Simulation summary

Q: What does r2SCANh give for La₂SnO₅ (space group Pnma)?
A: The calculated energy gap is 4.39 eV.

Task: estimate the an optimally tuned hybrid with spin-orbit coupling result for K₃Cd₂SbO₆ (space group C2/m).
Answer: calculated energy gap 4.08 eV

Task: estimate the G0W0 with spin-orbit coupling result for paraelectric SrBi₂Ta₂O₉ (space group I4/mmm).
Answer: calculated energy gap 3.19 eV
In experiments on SrBi2Ta2O9 (Cmc21), the band gap is 3.94 eV (photoconductivity).

Task: estimate the DD-RSH-CAM with spin-orbit coupling result for Hf3O3N2 (space group Cmcm).
Answer: calculated energy gap 5.41 eV